{"formula": "hydrogen at the symmetric [-111] tilt boundary Σ7 (321) of bcc molybdenum", "case": "GB solute coverage = 1.08 atoms nm⁻²", "xc": "r²SCAN", "remark": "this method missed its lab check", "ΔE_seg of the lowest-energy segregation site vs. the most stable bulk Mo site (negative = favourable) [eV]": -0.81}